| Crystal | System | Functional | Remark | Initial-state Ga 1s core-level shift (CLS) from the mean binding energy of all Ga sites, averaged over the 5 with 4 O nearest neighbours [eV] |
|---|---|---|---|---|
| amorphous phase of In-Ga-Zn-O with 10:1:1 cation stoichiometry | 6 Ga atoms, defect-free, melt-quenched sample 5 | DFT (r2SCAN) | not checked against measurements; a learned potential made the glass | 0.02 |